{"formula": "Mo", "sg": "No. 229", "case": "ordered alloy with Au on 1 of 16 Mo sites, neutral Mo15Au cell of symmetry Pm-3m, in tension along [100], other stresses relaxed", "xc": "r2SCAN", "lateral strain in the [010] direction at 1% elongation [%]": -0.3, "lateral strain in the [010] direction at 2.5% elongation [%]": -0.8, "lateral strain in the [010] direction at 5% elongation [%]": -1.5, "lateral strain in the [010] direction at 7.5% elongation [%]": -2.2, "lateral strain in the [010] direction at 10% elongation [%]": -3.0, "lateral strain in the [010] direction at 11.2% elongation [%]": -3.4}